When As2 Ga4 N1 P1 (Pm) is calculated with PET-MAD-S 1.6 (machine-learned potential), the mixing energy relative to Ga2PAs and Ga2NAs in the R3m structure is 33.45 meV atom⁻¹.